Computed values

When Cs2LiInCl6 (space group P-3m1, trigonal) is calculated with r2SCAN, the static k value is 7.6.
We ran r2SCAN on Mg2In3GaO8 (space group R-3m, rhombohedral) (-2.4% biaxial strain in the (11-20) plane) and found that its static k value is 9.2.
We ran r2SCAN on Na2CdGeS4 (space group I-42m, tetragonal) and found that its static k value is 14.9.
We ran r2SCAN on Zn6S2TeSe3 (space group P1, triclinic) (+0.75% uniaxial strain along [001]) and found that its static k value is 9.6.
We ran r²SCAN+D3(BJ) on BeMg3O4 (space group I-42m) and found that its static k value is 6.3.
When KYS2 (space group R-3m, rhombohedral) (+2% biaxial strain in the (11-20) plane) is calculated with PBEsol, the static k value is 12.6.
When CuBC4N4 (space group P-43m, cubic) is calculated with PBEsol, the static k value is 3.4.
We ran PBEsol on B7As2Sb5 (space group R3m) (remark: doubtful) and found that its static k value is 11.6.
When Al4As2PSb (space group I-4, tetragonal) is calculated with PBEsol (remark: doubtful), the static k value is 12.0.
We ran PBEsol on SiGeN2O (space group P21, monoclinic) and found that its static k value is 6.9.
We ran PBEsol on K2AcYSe4 (space group P2/m, monoclinic) and found that its static k value is 13.0.
When Cs2AuSb (space group Cmcm, orthorhombic) is calculated with PBEsol (remark: doubtful), the static k value is 13.0.
When Na2HfZr3N6 (space group Cm, monoclinic) is calculated with r2SCAN, the static k value is 35.6.
When Ga4SiO8 (space group C2/m) (+3% biaxial strain in the (001) plane) is calculated with r2SCAN, the static k value is 16.9.
When BeCdZn2O4 (space group R3m, rhombohedral) is calculated with r2SCAN (remark: doubtful), the static k value is 44.0.
We ran r²SCAN+D4 on LiThNSe (space group R-3m, rhombohedral) and found that its static k value is 15.9.
When MgBeGe2P4 (space group I-4, tetragonal) (-1.2% biaxial strain in the (001) plane) is calculated with PBEsol (remark: doubtful), the static k value is 12.5.
We ran r2SCAN on Sr2HfPtO6 (space group C2/m, monoclinic) (+1.5% biaxial strain in the (001) plane) and found that its static k value is 19.9.
We ran r2SCAN on orthorhombic AgAlO2 (-3.6% biaxial strain in the (001) plane, other dimensions held) and found that its static k value is 7.9.
We ran PBEsol on Sr2InSbO6 (space group C2/m) and found that its static k value is 18.2. Experiment gives Sr2InSbO6 (cubic) a static permittivity of 11 (at 1 MHz).
When MgCd5S6 (space group Cm, monoclinic) (-3.6% biaxial strain in the (010) plane, other dimensions held) is calculated with r2SCAN, the static k value is 7.8.
We ran PBEsol on Rb3YCl6 (space group R-3) and found that its static k value is 6.1.
We ran PBEsol on Au6TaNbS8 (space group P-4m2, tetragonal) (remark: doubtful) and found that its static k value is 8.1.
When KLaTi2O6 (space group C2/m) is calculated with PBEsol, the static k value is 18.0.